SnSe:Na ([Na] = 10^19 cm⁻³, growth temperature 450 °C, anion share 1)
functional: VASP (PBEsol with hybrid band edges)
log10 of the free hole concentration p in cm⁻³: 19.09
compensating charge density (log10 of the value in cm⁻³): 13.6
supersaturation expressed as a chemical potential difference: -0.275 eV